DFT results

Boltzmann equation in r²SCAN, with S's mass set to 139 predicts that VS (P63/mmc) (temperature: 300, mass of: S, mass: 139.0) (remark: without scattering by spins) has a κ_l,avg (300 K, BTE, r2SCAN, mass of one element modified) of 18.07 W/mK, a lattice thermal conductivity along the most conductive direction at room temperature (BTE, r2SCAN, atomic mass of one element changed) of 23.82 W/mK, a minimum over directions of the lattice thermal conductivity κ_l at room temperature from r2SCAN Boltzmann transport with mass substitution on one element of 14.79 W/mK, a ratio of maximum to minimum directional lattice thermal conductivity at room temperature from the Boltzmann transport equation with r2SCAN and an altered atomic mass for one element of 1.61, an orientationally averaged lattice thermal conductivity κ_l at room temperature with monoisotopic elements and mass substitution on one species (Peierls–Boltzmann equation, r2SCAN) of 18.62 W/mK and a lattice thermal conductivity along the a axis at room temperature from the Boltzmann transport equation in r2SCAN with the atomic mass of one element changed of 14.79 W/mK.

DFT (r2SCAN) gives half-Heusler LuPdSb (F-43m) a net magnetization of 0.00 μ_B/atom.